r²SCAN with HSE06 band edges run on ordered Mg₀.₁₂₅Zn₀.₈₇₅Se (F-43m, No. 216), Rh-for-Zn substitution, ordered alloy, 4b site with 4 Se nearest neighbors at an average distance of 2.47 Å, chemical potentials set to those of the pure elements (remark: not checked against measurements) finished: formation energy with the Fermi level at midgap = 2.42 eV, thermodynamically stable charge state at E_F = E_VBM + E_g/2 = 0.00 e
ωB97X-D3(BJ) run on reactant complex of the gas-phase protolysis Ir(EtCp)(CO)2 + HCOOH → Ir(HCOO)(CO)2 + EtCpH, singlet; EtCpH: 1-ethylcyclopentadiene finished: d(H–C) for the bond formed by the reaction = 3.09 Å, Mayer bond order of the new H–C bond made by the reaction = 0.02
r²SCAN + one-dimensional multiphonon theory with HSE06 coupling run on α-quartz SiO2 (P3221), Zr on Si's site next to a vacancy of Si, net spin 0 μB at charge 0 and 1 μB at charge -1 (remark: a lower electronic state was found; the carrier changes its orbital on the way; one vibration describes it poorly; near or past the s-wave limit, so it only shows fast capture; such values missed their lab check badly, and real capture can be far faster) finished: direct MPE hole capture cross section at room temperature (initial charge -1) = 6.5e-12 cm²
DFT-PBEsol run on TiB₂ (P6/mmm, No. 191), structure type AlB₂, tensile axis ∥ [10-10], other σ_ij = 0 finished: tensile Cauchy stress σ at a strain of 15% = 57.0 GPa, tensile Cauchy stress σ at a strain of 16% = 57.2 GPa, tensile Cauchy stress σ at a strain of 17.5% = 56.7 GPa, tensile Cauchy stress σ at a strain of 20% = 53.4 GPa